r2SCAN ΔSCF on r2SCAN+rVV10 geometries gives an I atom (bonded to Si) of intact adsorbed SiI4 on bare NiSi (010) substrate (Pnma axes, b < a, c) (adsorbate coverage of 0.89 per nm²) (remark: not checked against measurements; the thin slab distorts; the surface is metastable, as it has a lower form; partly dissociated, with a bond stretched by over 18%; at best metastable, as a reacted form is lower) an I 3d5/2 BE shift, initial-state part (adsorbate-free surface WF added, reference: I bonded to Si in gas-phase SiI4) of 0.05 eV.